DFT results

Al2In3P2As3(100) slab [Imm2, no. 44], t_film = 4.1 Å
functional: DFT-HSE06
mean nearest-neighbour distance: 2.444 Å
extent of the slab's atomic coordinates along the surface normal: 2.968 Å
minimum distance between any two atoms: 2.285 Å

SnMgCs2Te4(100) slab [I-42m, no. 121], t_film = 4.5 Å
functional: DFT-HSE06
mean nearest-neighbour distance: 3.025 Å
extent of the slab's atomic coordinates along the surface normal: 2.812 Å
minimum distance between any two atoms: 2.769 Å

InAuHf(001) slab [Cmcm, no. 63], t_film = 5.1 Å
functional: DFT-r2SCAN
mean nearest-neighbour distance: 2.840 Å
extent of the slab's atomic coordinates along the surface normal: 4.081 Å
minimum distance between any two atoms: 2.748 Å

Mg3BN3(0001) slab [P63/m, no. 176], t_film = 4.5 Å
functional: DFT-HSE06
mean nearest-neighbour distance: 1.754 Å
extent of the slab's atomic coordinates along the surface normal: 2.522 Å
minimum distance between any two atoms: 1.517 Å